DFT results

tantalum heminitride (P-31m), interstitial O (O_i) diffusion
functional: r2SCAN+rVV10 on rescaled r2SCAN geometries
remark: not checked against measurements
migration barrier for diffusion in three dimensions (without zero-point energy): 2.07 eV
migration barrier for diffusion in three dimensions (with zero-point energy from r2SCAN): 2.08 eV

a-SiO2 slab with 4.1 surface OH per nm², reaction O-[C4H12NSi]* + CoCp2 → O-Co(C5H5)* + [C4H12NSi]C5H5 (CoCp2 = bis(cyclopentadienyl)cobalt) at a full inhibitor layer of bis(dimethylamino)dimethylsilane (bound by SiMe2(NMe2)2 + H* → SiC4H12N* + C2H7N; 2.1 per nm²), 1.45 nm² slab cell, gas phase at 10 Pa
functional: transition-state theory on optB88-vdW//r2SCAN+rVV10
remark: not checked against measurements; from a constrained structure, not a true saddle; its electronic state is in doubt; one patch of a glass that a learned potential made; the slab has a lower form; with estimated vibrations
log10 of the rate constant of the reaction from the adsorbed state in s⁻¹ (250 °C): -31.1

gas-phase reaction Nb(OEt)5 + SiH4 → NbH(OEt)4 + SiH3(OEt)
functional: ωB97M-V//PBE0-D3(BJ)
remark: not checked against measurements; the saddle lies below the separated products; a lower saddle may have been missed
activation enthalpy at 298 K (one step, from separated reactants): 24.6 kJ/mol
Gibbs energy of activation at 298 K and 1 bar (one step, from separated reactants): 75 kJ/mol
Gibbs energy of activation at 500 K and 1 bar (one step, from separated reactants): 108 kJ/mol
Gibbs energy of activation at 700 K and 1 bar (one step, from separated reactants): 142 kJ/mol

OH⁺ formation by elimination of neutral NbO(OH)2 from gas-phase NbO(OH)3⁺
functional: ωB97M-V//ωB97X-D3(BJ)
remark: not checked against measurements
dissociation energy at 0 K: 7.74 eV

the reaction RhCl3* + SiCl3* → RhCl2* + SiCl4* on Si-terminated MnP-type RhSi(011) (axes b < a < c)
functional: rev-vdW-DF2
remark: further bonds break past the saddle
Rh-Cl distance in the transition state (breaking bond): 3.17 Å
Cl-Si distance in the transition state (forming bond): 2.42 Å
magnitude of the transition state's imaginary frequency (rigid slab): 144 cm-1
net Bader charge on the adsorbate in the transition state: -1.87 e
zero-point correction to the forward barrier: -0.02 eV

(0001) face of beta-Si3N4 bearing 6.0 NH2 and 6.0 NH species per square nanometre, surface N atom (bonded to 3 H and Si; donating an H bond to N, donating an H bond to O, donating an H bond to S; level with the adsorbate-free surface's top heavy atom) beside reacted MeSO3H (split into CH3O3S (with no bond to the surface) and H (on N)), at a coverage of 0.67/nm²
functional: r2SCAN ΔSCF on r2SCAN+rVV10 geometries
remark: its lab check passed, but had no case like this; other products may be lower
core-level N 1s binding energy (from the vacuum level of the adsorbate-free surface, calibrated to one measured line): 404.36 eV
core-level N 1s binding-energy shift (relative to the substrate's own line): 3.94 eV
initial-state part of the N 1s shift (relative to the substrate's own line): 2.87 eV
final-state (screening) part of the N 1s shift (relative to the substrate's own line): 1.07 eV

gaseous RhH(PF3)2, name: hydridobis(trifluorophosphine)rhodium
functional: binary-encounter-Bethe (BEB) theory on Hartree-Fock orbitals with an ωB97M-V threshold
remark: not checked against measurements; Hartree-Fock's electronic state may differ from DFT's
electron-impact ionization rate coefficient (Maxwellian electrons, kT = 2 eV): 2.9e-16 m³/s
electron-impact ionization rate coefficient (Maxwellian electrons, kT = 3 eV): 2.2e-15 m³/s
electron-impact ionization rate coefficient (Maxwellian electrons, kT = 5 eV): 1.4e-14 m³/s
electron-impact ionization rate coefficient (Maxwellian electrons, kT = 10 eV): 8.2e-14 m³/s

4H-carborundum, Au_i, in the lowest-lying minimum on its diffusion path
functional: r²SCAN
remark: a rival form or path lies close; not checked against measurements
relaxation volume (charge +1, Fermi level at the valence band top): 21.8 Å³
relaxation volume (charge +1, Fermi level at the conduction band bottom): 22.2 Å³

InGaZnO4 (amorphous, quench rate = 3 K/ps), Zn atom (neighbours O at 1.97, 1.97, 2.07 and 2.14 Å; H at 1.70 Å; nearest metal Zn at 2.87 Å; 1.7 Å from the defect) at interstitial H (charge 0; as H on metal; nearest metals Zn at 1.7 Å, Zn at 1.8 Å, Ga at 2.9 Å, Zn at 3.4 Å and Zn at 3.5 Å)
functional: HSE06 on r2SCAN geometries
remark: a learned potential made the glass; the isotropic part lacks core polarization; this form is never the stable one in HSE06
isotropic ⁶⁷Zn hyperfine coupling: -52.7 MHz
principal ⁶⁷Zn hyperfine value (smallest in size): -34.3 MHz
principal ⁶⁷Zn hyperfine value (middle in size): -53.5 MHz
principal ⁶⁷Zn hyperfine value (largest in size): -70.5 MHz

gas-phase reaction TeHEt → TeH2 + C2H4
functional: transition-state theory on ωB97M-V//PBE0-D3(BJ)
remark: not checked against measurements; spin-contaminated
log10 of the high-pressure rate constant in s⁻¹ (200 °C): -9.5
log10 of the high-pressure rate constant in s⁻¹ (300 °C): -5.3
log10 of the high-pressure rate constant in s⁻¹ (400 °C): -2.3

monoclinic hafnium dioxide (P21/c), F_i-H_i, M_tot = 1 μ_B at q = -1, M_tot = 0 μ_B at q = -2, metastable state at q = -1
functional: HISS
remark: one charge is never the lowest (negative U); the pair isn't bound at some charges; the host also self-traps holes; such barriers missed their lab check, and real ones can be far lower
classical capture barrier from the configuration-coordinate curves (hole capture at charge -2): 0.59 eV
Marcus capture barrier (hole capture at charge -2): 0.21 eV

reaction Mo((CH3)3CN)2(N(CH3)2)2* → Mo((CH3)3CN)2(N(CH3)2)* + N(CH3)2* on Mo(111)
functional: optB88-vdW//rev-vdW-DF2
remark: this method puts whole depositions too far uphill
reaction energy (each species adsorbed separately): -1.86 eV